DFT results

C_2O≡Si• near the interface of SiO2 on 3C-SiC(001), 0.7 Å into the 3C-SiC from interface 1
functional: hybrid DFT (HSE06)
remark: one site in one model; one charge is only metastable; this method failed its lab check
vertical level above valence band of 3C-SiC (charge -1 to 0): 2.13 eV
E(q = 0, geometry of q = -1) − E(q = 0, relaxed geometry): 0.76 eV
configuration-coordinate difference ΔQ between the 0 and -1 charge states: 2.1 amu^½ Å